Computed values

SrTa4O11 [P6322] was studied in r2SCAN, where its shear modulus equals 37 GPa and its E equals 103 GPa.
cubic Nb3Bi [Pm-3n, No. 223] was studied in r2SCAN, where its shear modulus equals 70 GPa and its E equals 184 GPa.
Within r2SCAN, rhombohedral Li4NiPdCu2H12 [R-3m, No. 166] is found to have a shear modulus of 45 GPa and an E of 114 GPa.
tetragonal GaAl4As5 [I-4, No. 82] was studied in r2SCAN+rVV10, where its shear modulus equals 45 GPa and its E equals 113 GPa.